{"compound": "MgZn2O3", "space_group": "P3m1", "system": "+3% biaxial strain in the (0001) plane", "method": "DFT (PBEsol)", "remark": "without LO-TO splitting", "highest optical phonon frequency at Γ [1/cm]": 559}
{"compound": "ordered AgGaS0.5Se1.5", "space_group": "No. 160", "method": "BEEF-vdW", "E_form [eV/atom]": -0.05}
{"compound": "ordered BeZnTe0.5Se1.5", "space_group": "No. 6", "system": "-2% equibiaxial strain in (100)", "method": "r2SCAN meta-GGA", "V/N [A^3/atom]": 20.6}
{"compound": "BaAsO3", "space_group": "No. 160", "method": "r2SCAN+D4", "remark": "doubtful", "hole effective mass (harmonic mean over directions) [m_0]": 2.327}
{"compound": "RbCu3Se2", "space_group": "P-3m1", "method": "DFT (PBEsol)", "hole effective mass (harmonic mean over directions) [m_0]": 0.537, "modulus of rigidity (Hill average) [GPa]": 10.51, "Young's modulus E in the Hill approximation [GPa]": 26.54, "C11 [GPa]": 42.15, "C12 [GPa]": 12.77}
{"compound": "AlBiSe3", "space_group": "No. 160", "method": "r2SCAN+D3(BJ)", "E_form [eV/atom]": -0.63}
{"compound": "Fe2SrSb2", "space_group": "No. 164", "system": "using the SrMn2Sb2 cell parameters", "method": "r2SCAN meta-GGA", "remark": "doubtful: it relaxed to a cell whose proportions differ from the given one's by over 8%", "calculated electronic band gap [eV]": 0.00}
{"compound": "vanadium pentafluoride (VF5)", "space_group": "No. 85", "system": "at 1.5 gigapascals", "method": "G0W0+BSE", "lowest direct exciton binding energy [eV]": 3.980, "lowest bright exciton energy [eV]": 4.018, "BSE refractive index at 589 nm": 1.598}
{"compound": "ordered In0.5Al0.5As0.75Sb0.25", "space_group": "No. 25", "method": "DFT (PBEsol)", "bulk modulus K [GPa]": 59}
{"compound": "PtLaAs", "space_group": "No. 109", "method": "MS-PBEl", "V/N [A^3/atom]": 22.5}
{"compound": "zinc-blende AlP", "space_group": "F-43m", "system": "-2.4% biaxial strain in the (111) plane, other dimensions held", "method": "HSE06 hybrid DFT", "calculated minimum direct band gap [eV]": 4.472, "measured": "unstrained AlP (F-43m): smallest direct gap = 3.62 eV"}
{"compound": "Ga2Cd4AgNaSe8", "space_group": "No. 6", "method": "MACE-MPA-0+D3(BJ) (machine-learned potential)", "bulk modulus K [GPa]": 44}